DFT results

HSE06 on r2SCAN+rVV10 geometries predicts that a 5-layer stack of WSe2 in AbA BcB CaC BcB AbA stacking (site order: bottom to top, uppercase = anion) (remark: not checked against measurements) has a valence band maximum at the Γ point with respect to the top-surface vacuum level of -5.179 eV, a fraction of the VBM state localized on layer 1 from the bottom of 4 %, a fraction of the VBM state localized on layer 2 from the bottom of 24 %, a fraction of the VBM state localized on layer 3 from the bottom of 43 %, a fraction of the VBM state localized on layer 4 from the bottom of 24 % and a fraction of the VBM state localized on layer 5 from the bottom of 4 %.
rev-vdW-DF2 with spin-orbit coupling gives MoS2 (5 ML, layer sequence AbA BaB AbA BaB AbA) (site order: bottom to top, uppercase = anion) (remark: not checked against measurements) a valence band maximum at the Γ point with respect to the top-surface vacuum level of -5.550 eV, a fraction of the VBM state localized on layer 1 from the bottom of 6 %, a fraction of the VBM state localized on layer 2 from the bottom of 26 %, a fraction of the VBM state localized on layer 3 from the bottom of 38 %, a fraction of the VBM state localized on layer 4 from the bottom of 26 % and a fraction of the VBM state localized on layer 5 from the bottom of 6 %.
rev-vdW-DF2 with spin-orbit coupling predicts that a 4-layer stack of InSe in AbbA BaaB AbbA BaaB stacking (site order: bottom to top, uppercase = anion) (remark: not checked against measurements) has a VBM vs. upper vacuum level (at 0.17 of Γ→M) of -5.638 eV, a fraction of the VBM state localized on layer 1 from the bottom of 16 %, a fraction of the VBM state localized on layer 2 from the bottom of 34 %, a fraction of the VBM state localized on layer 3 from the bottom of 34 %, a fraction of the VBM state localized on layer 4 from the bottom of 16 % and a vacuum-aligned CBM at the Gamma point (top-side vacuum reference) of -5.022 eV.
rev-vdW-DF2 gives a parallel bilayer of boron phosphide on MoS2 in AbA Bc stacking (sites lettered from the bottom, anions in capitals, strained to a common lattice) (remark: not checked against measurements) a VBM energy with the top-side vacuum level set to zero of -5.297 eV and a conduction band minimum relative to the top vacuum level of -4.470 eV.
HSE06 on r2SCAN+rVV10 geometries gives the AbA-CaC-AbA-BaB stacking polytype of 4-layer MoSe2 (site order: bottom to top, uppercase = anion) (remark: not checked against measurements) a valence band maximum at the Γ point with respect to the top-surface vacuum level of -5.465 eV, a fraction of the VBM state localized on layer 1 from the bottom of 9 %, a fraction of the VBM state localized on layer 2 from the bottom of 36 %, a fraction of the VBM state localized on layer 3 from the bottom of 44 %, a fraction of the VBM state localized on layer 4 from the bottom of 12 % and a CBM at 0.56 of Γ→K vs. vacuum (top surface) of -3.917 eV.
rev-vdW-DF2 gives a 4-layer stack of BN in Ab Bc Cb Ba stacking (site order: bottom to top, uppercase = anion) (remark: not checked against measurements) a VBM energy with the top-side vacuum level set to zero of -5.762 eV and a conduction band minimum relative to the top vacuum level of -1.633 eV.
LDA gives a bilayer of α-In2Se3 (fourfold side down) in AbBcA BcCaB stacking (site order: bottom to top, uppercase = anion) (remark: not checked against measurements; rough, as the gap is nearly or fully closed; a layer's own planes slip at some shifts, so it may keep its form only by symmetry) a VBM energy with the top-side vacuum level set to zero of -6.484 eV and a conduction band minimum relative to the top vacuum level of -6.563 eV.
LDA predicts that a bilayer of α-In2Se3-type In2S3 (fourfold side up) on α-In2Se3-type In2S3 (fourfold side down) in AbBcA BcAaB stacking (site order: bottom to top, uppercase = anion) (remark: not checked against measurements) has a VBM energy with the top-side vacuum level set to zero of -5.430 eV and a conduction band minimum relative to the top vacuum level of -4.619 eV.
HSE06 on r2SCAN+rVV10 geometries gives an antiparallel bilayer of PtSe2 in AbC AcB stacking (at +4% biaxial strain, sites lettered from the bottom, anions in capitals) (remark: not checked against measurements) an E_VBM relative to the top-surface vacuum level, at k = Γ + 0.21(K − Γ) of -5.470 eV, a fraction of the VBM state localized on layer 1 from the bottom of 52 %, a fraction of the VBM state localized on layer 2 from the bottom of 48 %, an energy of the conduction band bottom at 0.50 of the Γ-to-M distance, measured from the vacuum level above of -4.574 eV, a proportion of the conduction-band-edge state localised in layer 1 from the bottom of 46 % and a proportion of the conduction-band-edge state localised in layer 2 from the bottom of 54 %.
optB86b-vdW gives an InSe monolayer on a polar α-In2Se3 monolayer ((1×1)/(1×1) cell, lattice mismatch taken up by the polar layer, its dipole and fourfold-coordinated side facing InSe) (remark: not checked against measurements) a VBM energy with the top-side vacuum level set to zero of -5.229 eV and a conduction band minimum relative to the top vacuum level of -4.771 eV.
LDA predicts that ML GeSe (structure type: SnS) (armchair-direction strain of +4%, laterally clamped, geometry optimization from a polar state) (remark: not checked against measurements) has a VBM energy with the top-side vacuum level set to zero of -4.637 eV and a conduction band minimum relative to the top vacuum level of -3.701 eV.
rev-vdW-DF2 predicts that a bilayer of H-MoSTe (S-Mo-Te from the bottom) on MoSe2 in AbA BcB stacking (sites lettered from the bottom, anions in capitals, strained to a common lattice) (remark: not checked against measurements) has a VBM energy with the top-side vacuum level set to zero of -3.922 eV and a conduction band minimum relative to the top vacuum level of -3.532 eV.